Calculated properties

According to DFT (PBEsol), PbCsBrCl2 (space group P4/mmm, no. 123) (biaxially strained by -1% in the (100) plane) has a harmonic mean of the directional hole effective masses of 0.143 m₀, an energy relative to the unstrained structure of 1.772 meV per atom and a direction-averaged in-plane stress σip (positive for tension) of -0.655 GPa.
At the PET-OMat-S (machine-learned potential) level, YMg4Ca (space group P-6m2, no. 187) shows a lowest zone-center optical phonon frequency (negative if imaginary) of 72.92 cm⁻¹.
At the CHGNet 0.3.0 (machine-learned potential) level, ordered AlAs0.125P0.375Sb0.5 (space group R3m, no. 160) (P = 3 GPa) shows a V/N of 23.7 Å3/atom.
According to PET-OMAD-S (machine-learned potential), ordered AlAs0.5Sb0.5 (space group P3m1, no. 156) (biaxially strained by +1% in the (0001) plane) (remark: without LO-TO splitting) has a highest phonon wavenumber at q = 0 (without LO–TO splitting) of 342 cm⁻¹.
At the WC level, PbIn4Te3 (space group I4/mcm, no. 140) shows a computed E_gap of 0.00 eV.
According to DFT (PBE), AgLiF3 (space group R3c, no. 161) has a V/N of 13.2 Å3/atom.
At the DFT (LDA) level, TlGeI3 (space group R3m) (+0.8% uniaxial strain along [0001]) shows a harmonic mean of the directional hole effective masses of 0.265 m₀.
At the DFT (PBEsol) level, a sheet of Sn3Se5S shows a me* of 0.33 m₀.
According to DFT (PBEsol), ordered Hf0.25Zr0.75O2 (space group Pmm2, no. 25) (remark: doubtful) has a harmonic mean of the directional hole effective masses of 1.724 m₀.
At the DFT (r2SCAN) level, ordered ZnSn0.5Ge0.5O3 (space group C2/m, no. 12) (-1% strain applied along the [001] axis) shows a maximum distance from Ge to its first-shell neighbors of 1.969 Å and a mean ε_trans of 0.149 %.
At the DFT (r2SCAN) level, La2Si3N4O3 (space group P-421m) shows a bulk modulus of 163 GPa.
At the HSE03 level, a sheet of ordered Sn0.5Ge0.5Se0.25Te0.75 (isotropic in-plane strain of +1.6%) (remark: doubtful) shows a valence band maximum below the vacuum level of 4.28 eV.